{"compound": "LuNi4Cd", "space_group": "F-43m, cubic", "method": "DFT (r2SCAN)", "resistivity rise at 300 K [% per K]": 0.37, "resistivity at 77 K [μΩ cm]": 1.6, "resistivity of 8nm wire along best of three axes at 300 K [μΩ cm]": 29, "current weighted mean free path at 300 K [nm]": 11, "Drude lifetime at 300 K [fs]": 29, "electronic thermal conductivity by Wiedemann Franz at 300 K [W/(m K)]": 64}
{"compound": "hexagonal TaSi2", "method": "DFT (r2SCAN)", "resistivity rise at 300 K [% per K]": 0.40, "resistivity at 77 K [μΩ cm]": 3.3, "resistivity of 8nm wire along best of three axes at 300 K [μΩ cm]": 33, "current weighted mean free path at 300 K [nm]": 8.7, "Drude lifetime at 300 K [fs]": 12, "electronic thermal conductivity by Wiedemann Franz at 300 K [W/(m K)]": 25}
{"compound": "Ca2CuAl3", "space_group": "P6_3/mmc, hexagonal", "method": "DFT (r2SCAN)", "resistivity rise at 300 K [% per K]": 0.38, "resistivity at 77 K [μΩ cm]": 2.5, "resistivity of 8nm wire along best of three axes at 300 K [μΩ cm]": 37, "current weighted mean free path at 300 K [nm]": 11, "Drude lifetime at 300 K [fs]": 17, "electronic thermal conductivity by Wiedemann Franz at 300 K [W/(m K)]": 33}
{"compound": "CoGa4Al", "space_group": "I4/mcm, tetragonal", "method": "DFT (r2SCAN)", "resistivity rise at 300 K [% per K]": 0.36, "resistivity at 77 K [μΩ cm]": 15, "resistivity of 8nm wire along best of three axes at 300 K [μΩ cm]": 89, "current weighted mean free path at 300 K [nm]": 2.9, "Drude lifetime at 300 K [fs]": 6.4, "electronic thermal conductivity by Wiedemann Franz at 300 K [W/(m K)]": 8.2}